Simulation summary

r²SCAN+rVV10 predicts that the etch step (*O)SiF(CH3)2 + H2O(g) → *OH + SiF(CH3)2(OH)(g) (H2O breaking the last Si-O back bond) on single-silanol-terminated (101) surface of α-cristobalite SiO₂ with a hydroxyl density of 4.9 nm⁻² (periodic slab with a lateral area of 1.63 nm²) has a ZPE(TS) − ZPE(adsorbed reactant) of -0.03 eV, a ΔE_ZPE of the transition state vs. separated reactants of 0.06 eV, a vibrational zero-point correction to ΔE_ads of the unreacted molecule of 0.09 eV and a ZPE correction to the reaction energy (separated reactants → separated products) of 0.03 eV.
r²SCAN+rVV10 gives the reaction Ta-N-H* + Ti(NMe2)4 → Ta-N-Ti(NMe2)3* + HNMe2 (next cycle's ligand exchange; following N-H* + TaCl5 → N-TaCl4* + HCl and then N-TaCl4* + NH3 → N-TaCl3(NH2)* + HCl and then N-TaCl3(NH2)* + NH3 → N-TaCl2(NH2)2* + HCl and then N-TaCl2(NH2)2* + NH3 → N-TaCl(NH2)3* + HCl and then N-TaCl(NH2)3* + NH3 → N-Ta(NH2)4* + HCl; the grafted Ta is bonded to one NH of the surface) on β-Si₃N₄(0001) surface with 6.0 NH₂/nm² and 6.0 NH/nm² (periodic cell with a 1.50 nm² cross section) (remark: other bonds change too) a zero-point correction to the activation barrier (from the start of the path) of -0.10 eV, a change in zero-point energy from the separated reactants to the transition state of -0.10 eV and a ZPE correction to the reaction energy from separated reactants to separated products of -0.01 eV.